DFT results

1. rock-salt LaSb: GGA-PBE N(E) within ~0.2 eV of EF 0.131 states/eV per atom
2. ZrCrN2 (space group P4/mmm), +2.25% biaxial strain in the (001) plane, other dimensions held: DFT-LDA N(E) within ~0.2 eV of EF 0.371 states/eV per atom, ⟨vF⟩ 5.511 10⁵ m/s, spin polarisation near the Fermi level 30.01 %, highest spin magnetic moment among all atomic sites 2.962 μ_B, E(ε) − E(0) 20.39 meV atom⁻¹, avg. in-plane stress (+ = tension) 13.03 GPa
3. tetragonal FeCo2CSn (space group #123), (001) plane strained biaxially by +0.75%: GGA-PBE (remark: doubtful) N(E) within ~0.2 eV of EF 0.655 states/eV per atom
4. hexagonal MnPtGa (space group #194), (0001) plane strained biaxially by -0.8%: TPSS N(E) within ~0.2 eV of EF 0.541 states/eV per atom, spin polarisation near the Fermi level -31.35 %, highest spin magnetic moment among all atomic sites 3.266 μ_B
5. hexagonal WHfS2Se2 (space group #187), using the WMoS2Se2 cell parameters: DFT-LDA N(E) within ~0.2 eV of EF 0.355 states/eV per atom
6. hexagonal Ir3Ni3GeSi2 (space group #174): GGA-PBE N(E) within ~0.2 eV of EF 0.561 states/eV per atom
7. orthorhombic RuCoNiSi6 (space group #44), at 4 gigapascals: GGA-PBEsol N(E) within ~0.2 eV of EF 0.328 states/eV per atom
8. orthorhombic Zn3CTe (space group #47): GGA-PBE N(E) within ~0.2 eV of EF 0.208 states/eV per atom